SCAN predicts that Y2WMoSi2C in Cm (remark: doubtful: it includes the strain energy of another functional's geometry) has an E_form of -0.63 eV atom⁻¹.
LDA predicts that CuGaP₂Se₆ in P3̄1c, trigonal (remark: doubtful: it includes the strain energy of another functional's geometry) has an E_form of -0.16 eV atom⁻¹.
LDA predicts that LaMnSb₂ in P4/nmm, tetragonal has an E_form of -0.55 eV atom⁻¹.
AM05 gives Ti₅Mo₄Ir in P4/mmm, tetragonal (remark: doubtful: it includes the strain energy of another functional's geometry) an E_form of -0.24 eV atom⁻¹.
HSE06 gives LaY₃As₄ in Cmmm, orthorhombic (remark: doubtful: it includes the strain energy of another functional's geometry) an E_form of -1.81 eV atom⁻¹.
optB88-vdW predicts that Ba₄Cu₂Au in P1, triclinic (P1 order) (remark: doubtful: it includes the strain energy of another functional's geometry) has an E_form of -0.10 eV atom⁻¹.
r2SCAN gives MnFe₃P₄ in Pmm2, orthorhombic an E_form of 0.08 eV atom⁻¹.
r2SCAN predicts that PbVF₆ in R3̄m, rhombohedral has an E_form of -2.96 eV atom⁻¹.
r2SCAN gives HgCoC₄N₄Se₄ in I4̄, tetragonal (remark: doubtful: it includes the strain energy of another functional's geometry) an E_form of 0.20 eV atom⁻¹.
HSE06 gives FePt₂Ni in Pmmm, orthorhombic (remark: doubtful) an E_form of -0.47 eV atom⁻¹.
PBEsol gives Ruddlesden–Popper Sr₄V₃O₁₀ (remark: not the ground state; doubtful) an E_form of -2.90 eV atom⁻¹.
r2SCAN predicts that dinickel phosphide (Ni₂P) in P4₂/mnm, tetragonal has an E_form of -0.12 eV atom⁻¹. Experimentally, Ni2P (P-62m) has a formation enthalpy of -44.17 kcal/mol (298 K).
LDA predicts that HfH₂S₂ in C2/m, monoclinic (remark: doubtful: it includes the strain energy of another functional's geometry) has an E_form of -1.02 eV atom⁻¹.
r2SCAN gives MgMn₂SiO₆ in R3, rhombohedral (remark: not the ground state) an E_form of -2.53 eV atom⁻¹.
HSE06 predicts that SrCu in P6₃/mmc, hexagonal has an E_form of -0.09 eV atom⁻¹.
PBEsol predicts that RbRhS2 in R-3m has an E_form of -0.80 eV atom⁻¹.
vdW-DF-cx gives C₂HgN₂Se₂ in Cmce, orthorhombic an E_form of 0.66 eV atom⁻¹.
PBEsol predicts that RbHgBr₃ in Pm3̄m, cubic has an E_form of -1.09 eV atom⁻¹.
PBEsol predicts that lithium trichlorostannate (LiSnCl₃) in P1, triclinic has an E_form of -1.35 eV atom⁻¹.
HSE06 gives ScTiNO₂ in Imma, orthorhombic an E_form of -2.67 eV atom⁻¹.
HSE06 predicts that AgCd₂AlSe₄ in Cm, monoclinic has an E_form of -0.71 eV atom⁻¹.
r2SCAN+D3(BJ) gives zirconium(IV) molybdate (ZrMo₂O₈) in P3̄m1, trigonal an E_form of -2.57 eV atom⁻¹.
r2SCAN predicts that NaNbS2 in P-6m2 has an E_form of -1.44 eV atom⁻¹.
r2SCAN predicts that TaMoCN in R3̄m, rhombohedral has an E_form of -0.51 eV atom⁻¹.
MACE-MPA-0 (machine-learned potential) gives Zn₂SSe in P4̄m2, tetragonal an E_form of -0.76 eV atom⁻¹.
HSE06 predicts that HfWV2C4 in C2/m has an E_form of -0.45 eV atom⁻¹.
LDA gives AgCu₈ in P3̄1m, trigonal (remark: doubtful: it includes the strain energy of another functional's geometry) an E_form of 0.08 eV atom⁻¹.
r2SCAN gives Sr₂Y₂O₄IBr in P4mm, tetragonal an E_form of -3.14 eV atom⁻¹.
PBEsol+D3(BJ)-ATM gives Sc₃Pd₂GaSn₃ in P6̄, hexagonal an E_form of -0.82 eV atom⁻¹.
LAK gives Ba5Bi4 in Cmce (remark: doubtful: it includes the strain energy of another functional's geometry) an E_form of -1.01 eV atom⁻¹.
PBEsol predicts that TaZr₂Ru₄Ge₂Si₂ in Immm, orthorhombic has an E_form of -0.63 eV atom⁻¹.
MACE-MPA-0 (machine-learned potential) predicts that Ba₂GaNbO₆ in P4/mmm, tetragonal has an E_form of -2.71 eV atom⁻¹.